Simulation summary

Within r²SCAN, Co7 V3 (C2/m, monoclinic) (+0.5% biaxial strain in the (100) plane) is found to have a density of states within about 0.2 eV of the Fermi level of 0.877 states/eV per atom, an energy relative to the unstrained cell of 0.822 meV/atom and a mean in-plane stress, positive in tension of 2.406 GPa.
Al2 Lu3 N1 Y3 (Fmm2, orthorhombic) was studied in HSE06, where its density of states within about 0.2 eV of the Fermi level equals 0.692 states/eV per atom.
MgYCu2 (P63/mmc) (at 20 GPa) was studied in HSE06, where its density of states within about 0.2 eV of the Fermi level equals 0.519 states/eV per atom.
Ge1 Mn6 Zn1 (P-6m2, hexagonal) was studied in r²SCAN, where its density of states within about 0.2 eV of the Fermi level equals 0.947 states/eV per atom, its spin polarisation near the Fermi level equals -19.04 % and its largest spin moment on one atom equals 2.067 μB.
Nb1 Ni2 Si2 (I4/mmm, tetragonal) was studied in LDA, where its density of states within about 0.2 eV of the Fermi level equals 0.562 states/eV per atom.
NbMoN2 (R-3m) (at 12 GPa) was studied in GGA-PBEsol, where its density of states within about 0.2 eV of the Fermi level equals 0.608 states/eV per atom and its mean Fermi velocity equals 5.773 10⁵ m/s.
1T-tantalum disulphide was studied in rSCAN, where its density of states within about 0.2 eV of the Fermi level equals 0.541 states/eV per atom and its mean Fermi velocity equals 4.946 10⁵ m/s.
Sb2 Sr1 V1 (R-3m, rhombohedral) (on the lattice of SrZrSb2) was studied in rVV10, where its density of states within about 0.2 eV of the Fermi level equals 1.112 states/eV per atom, its mean Fermi velocity equals 2.020 10⁵ m/s, its spin polarisation near the Fermi level equals 69.62 % and its largest spin moment on one atom equals 1.721 μB.
cobalt monoaluminide (P213, cubic) was studied in GGA-PBEsol, where its density of states within about 0.2 eV of the Fermi level equals 0.785 states/eV per atom.
Within GGA-PBEsol, Co1 Ni2 Pt3 Si3 (Imm2, orthorhombic) (+1.5% uniaxial strain along [001], other dimensions held) is found to have a density of states within about 0.2 eV of the Fermi level of 0.712 states/eV per atom, an energy relative to the unstrained cell of 3.038 meV/atom and a uniaxial stress, positive in tension of 4.649 GPa.
Within TM, As1 Ba1 Pb1 (P21/m, monoclinic) (on the lattice of BaSbAs) (remark: doubtful) is found to have a density of states within about 0.2 eV of the Fermi level of 0.622 states/eV per atom.
Within r²SCAN+SOC, Zr2WAl2 (P4/mbm) is found to have a density of states within about 0.2 eV of the Fermi level of 0.593 states/eV per atom.
Au1 In2 Ni2 (P3m1, trigonal) was studied in LDA (VWN), where its density of states within about 0.2 eV of the Fermi level equals 0.522 states/eV per atom.
Al2 Ga1 Mn1 (I4/mmm, tetragonal) was studied in HSE06, where its density of states within about 0.2 eV of the Fermi level equals 0.385 states/eV per atom, its spin polarisation near the Fermi level equals -21.45 % and its largest spin moment on one atom equals 4.047 μB.
Co4 Nb5 W1 (P4/mmm, tetragonal) was studied in HISS, where its density of states within about 0.2 eV of the Fermi level equals 0.567 states/eV per atom.
Within WC, C3 Lu2 Mo2 (C2/m, monoclinic) is found to have a density of states within about 0.2 eV of the Fermi level of 0.313 states/eV per atom.